compound, case, functional, remark, result
a-InGaZnO (In:Ga:Zn = 2:1:1), "O atom (neighbours Ga at 1.83 Å (which has 4 O), Zn at 1.93 Å (5 O), In at 2.25 Å (6 O)), pristine structure from quench run 8, 1 eV line broadening, absolute energy scale set by the measured peak of ZnO", r²SCAN with a full core hole, such values missed their lab check; a learned potential made the glass, photon energy at which the O K-edge absorption cross section first reaches 0.25 Mb 531.96 eV; centre of gravity of the oxygen K-edge X-ray absorption spectrum over 528–548 eV 538.42 eV; O K-edge XAS peak position (1st of 2 peaks) 535.0 eV; energy of the 2nd of 2 peaks in the O K-edge XANES 542.0 eV
amorphous In-Zn oxide (In:Zn = 1:5), "O atom (neighbours Zn at 1.90 Å (which has 3 O), Zn at 1.92 Å (4 O), Zn at 2.01 Å (4 O), Zn at 2.04 Å (4 O); 2.4 Å from the defect) at an O vacancy (charge +2; the missing O was bonded to 4 Zn; nearest metals Zn at 1.9 Å, Zn at 2.3 Å, Zn at 2.3 Å, Zn at 2.6 Å and Zn at 3.1 Å), 1 eV broadening, energy scale calibrated to ZnO's measured peak", LAK with a full core hole on r²SCAN geometries, such values missed their lab check; a learned potential made the glass, photon energy at which the O K-edge absorption cross section first reaches 0.25 Mb 531.62 eV; centre of gravity of the oxygen K-edge X-ray absorption spectrum over 528–548 eV 538.88 eV; O K-edge XAS peak position (1st of 3 peaks) 535.0 eV; energy of the 2nd of 3 peaks in the O K-edge XANES 540.5 eV; hν at O K-edge XAS peak 3 of 3 542.9 eV
non-crystalline Ga-Zn oxide of metal composition Ga:Zn = 1:2, "O atom (neighbours Zn at 1.92 Å (which has 3 O), Zn at 1.98 Å (4 O), Zn at 1.99 Å (4 O), Zn at 2.04 Å (4 O)), pristine structure from quench run 7, 1 eV line broadening, absolute energy scale set by the measured peak of ZnO", r²SCAN with a full core hole, such values missed their lab check; a learned potential made the glass, photon energy at which the O K-edge absorption cross section first reaches 0.25 Mb 532.33 eV; centre of gravity of the oxygen K-edge X-ray absorption spectrum over 528–548 eV 538.87 eV; O K-edge XAS peak position (1st of 3 peaks) 534.5 eV; energy of the 2nd of 3 peaks in the O K-edge XANES 538.5 eV; hν at O K-edge XAS peak 3 of 3 542.2 eV
non-crystalline In-Zn oxide of metal composition In:Zn = 2:1, "O atom (neighbours Zn at 1.97 Å (which has 4 O), In at 2.02 Å (5 O), Zn at 2.04 Å (5 O); 3.74 Å from the defect) at an O vacancy (charge 0; the missing O was bonded to 1 In and 3 Zn; nearest metals Zn at 1.9 Å, In at 2.2 Å, Zn at 2.3 Å, Zn at 2.3 Å and In at 3.3 Å), spectral broadening 1 eV, measured ZnO peak used as the energy calibration standard", r²SCAN with half a core hole, such values missed their lab check; a learned potential made the glass; includes a lasting rearrangement of the glass, photon energy at which the O K-edge absorption cross section first reaches 0.25 Mb 530.76 eV; centre of gravity of the oxygen K-edge X-ray absorption spectrum over 528–548 eV 538.35 eV; O K-edge XAS peak position (1st of 3 peaks) 532.6 eV; energy of the 2nd of 3 peaks in the O K-edge XANES 535.0 eV; hν at O K-edge XAS peak 3 of 3 541.0 eV
amorphous Ga-Zn oxide (Ga:Zn = 1:1), "O atom (neighbours Ga at 1.82 Å (which has 4 O), Zn at 1.91 Å (4 O), Zn at 2.04 Å (4 O)), defect-free, quenched sample 7, 1 eV broadening, energy scale calibrated to ZnO's measured peak", r²SCAN with a full core hole, such values missed their lab check; a learned potential made the glass, photon energy at which the O K-edge absorption cross section first reaches 0.25 Mb 531.98 eV; centre of gravity of the oxygen K-edge X-ray absorption spectrum over 528–548 eV 538.48 eV; O K-edge XAS peak position (1st of 3 peaks) 533.7 eV; energy of the 2nd of 3 peaks in the O K-edge XANES 536.9 eV; hν at O K-edge XAS peak 3 of 3 544.7 eV
a-InGaZnO (In:Ga:Zn = 2:3:1), "O atom (neighbours Zn at 1.98 Å (which has 5 O), In at 2.14 Å (6 O), In at 2.22 Å (4 O), In at 2.35 Å (6 O); 3.53 Å from the defect) at an O vacancy (charge 0; the missing O was bonded to 1 In, 1 Ga and 1 Zn; nearest metals In at 1.8 Å, Ga at 2.0 Å, Zn at 2.2 Å, In at 3.3 Å and In at 3.5 Å), spectral broadening 1 eV, measured ZnO peak used as the energy calibration standard", r²SCAN with half a core hole, such values missed their lab check; a learned potential made the glass; includes a lasting rearrangement of the glass, photon energy at which the O K-edge absorption cross section first reaches 0.25 Mb 531.37 eV; centre of gravity of the oxygen K-edge X-ray absorption spectrum over 528–548 eV 538.37 eV; O K-edge XAS peak position (1st of 3 peaks) 534.4 eV; energy of the 2nd of 3 peaks in the O K-edge XANES 538.7 eV; hν at O K-edge XAS peak 3 of 3 544.7 eV
a-InGaZnO (In:Ga:Zn = 1:4:1), "O atom (neighbours Ga at 1.85 Å (which has 4 O), Ga at 2.01 Å (5 O), In at 2.04 Å (6 O)), pristine structure from quench run 7, 1 eV line broadening, absolute energy scale set by the measured peak of ZnO", r²SCAN with a full core hole, such values missed their lab check; a learned potential made the glass, photon energy at which the O K-edge absorption cross section first reaches 0.25 Mb 532.28 eV; centre of gravity of the oxygen K-edge X-ray absorption spectrum over 528–548 eV 538.73 eV; O K-edge XAS peak position (1st of 2 peaks) 534.0 eV; energy of the 2nd of 2 peaks in the O K-edge XANES 538.0 eV
non-crystalline In-Zn oxide of metal composition In:Zn = 5:1, "O atom (neighbours Zn at 2.07 Å (which has 4 O), In at 2.20 Å (5 O), In at 2.21 Å (6 O), In at 2.27 Å (5 O)), pristine structure from quench run 3, 1 eV line broadening, absolute energy scale set by the measured peak of ZnO", r²SCAN with half a core hole, such values missed their lab check; a learned potential made the glass, photon energy at which the O K-edge absorption cross section first reaches 0.25 Mb 531.29 eV; centre of gravity of the oxygen K-edge X-ray absorption spectrum over 528–548 eV 538.13 eV; O K-edge XAS peak position (1st of 3 peaks) 532.9 eV; energy of the 2nd of 3 peaks in the O K-edge XANES 535.5 eV; hν at O K-edge XAS peak 3 of 3 538.2 eV
a-InGaZnO (In:Ga:Zn = 2:1:2), "O atom (neighbours Ga at 1.84 Å (which has 4 O), Ga at 1.85 Å (4 O), Zn at 1.98 Å (4 O)), pristine structure from quench run 7, 1 eV line broadening, absolute energy scale set by the measured peak of ZnO", r²SCAN with half a core hole, such values missed their lab check; a learned potential made the glass, photon energy at which the O K-edge absorption cross section first reaches 0.25 Mb 532.78 eV; centre of gravity of the oxygen K-edge X-ray absorption spectrum over 528–548 eV 539.09 eV; O K-edge XAS peak position (1st of 2 peaks) 536.1 eV; energy of the 2nd of 2 peaks in the O K-edge XANES 538.7 eV
amorphous In-Ga-Zn oxide (In:Ga:Zn = 1:2:1), "O atom (neighbours Ga at 1.81 Å (which has 4 O), Zn at 1.83 Å (3 O), Zn at 1.96 Å (4 O); 2.87 Å from the defect) at an O vacancy (charge +2; the missing O was bonded to 1 In, 1 Ga and 1 Zn; nearest metals Zn at 2.4 Å, Ga at 2.8 Å, In at 2.9 Å, Ga at 3.1 Å and Ga at 3.2 Å), 1 eV broadening, energy scale calibrated to ZnO's measured peak", r²SCAN with a full core hole, such values missed their lab check; a learned potential made the glass, photon energy at which the O K-edge absorption cross section first reaches 0.25 Mb 532.04 eV; centre of gravity of the oxygen K-edge X-ray absorption spectrum over 528–548 eV 538.43 eV; O K-edge XAS peak position (1st of 3 peaks) 535.0 eV; energy of the 2nd of 3 peaks in the O K-edge XANES 538.3 eV; hν at O K-edge XAS peak 3 of 3 544.0 eV
a-InGaZnO (In:Ga:Zn = 4:1:1), "O atom (neighbours Zn at 1.90 Å (which has 3 O), In at 2.11 Å (5 O), In at 2.14 Å (6 O), In at 2.46 Å (6 O); 2.28 Å from the defect) at an O vacancy (charge +2; the missing O was bonded to 2 In and 1 Zn; nearest metals In at 2.3 Å, Zn at 2.4 Å, In at 2.6 Å, Zn at 2.9 Å and In at 3.1 Å), spectral broadening 1 eV, measured ZnO peak used as the energy calibration standard", r²SCAN with half a core hole, such values missed their lab check; a learned potential made the glass, photon energy at which the O K-edge absorption cross section first reaches 0.25 Mb 531.35 eV; centre of gravity of the oxygen K-edge X-ray absorption spectrum over 528–548 eV 538.58 eV; O K-edge XAS peak position (1st of 2 peaks) 533.4 eV; energy of the 2nd of 2 peaks in the O K-edge XANES 538.0 eV
reduced-density amorphous InGaZnO4 (ρ = 4.75 g cm⁻³), O atom (of those within 4 Å) whose 1s level changes most at an O vacancy (charge 0), LAK with a full core hole on r²SCAN geometries, such values missed their lab check; a learned potential made the glass; some sites aren't minima in HSE06; some sites include a lasting rearrangement of the glass, "O K-edge XAS onset energy averaged over the 6 sites coordinated by 1 In, 1 Ga and 1 Zn (at a cross section of 0.25 Mb, broadened by 1 eV, aligned to the experimental ZnO peak) 531.04 eV; site-averaged O K-edge XANES centroid (32 sites, range 528–548 eV, broadening 1 eV, aligned to the experimental ZnO peak) 538.35 eV; spectral centre of mass of the O K-edge absorption (528 to 548 eV, 1 eV smearing, calibrated using the measured peak of ZnO, minimum among 32 sites) 538.01 eV; centre of gravity of the oxygen K-edge X-ray absorption from 528 to 548 eV, with 1 eV broadening and the energy scale set by the measured ZnO peak, largest of 32 site values 538.95 eV; 1-sigma spread of the intensity-weighted mean energy of the O K-edge absorption over 32 sites 0.20 eV; mean O K-edge absorption centroid energy of the 5 O atoms bonded to 2 In and 1 Ga (window 528–548 eV, broadening 1 eV, energy scale calibrated to the measured peak of ZnO) 538.48 eV"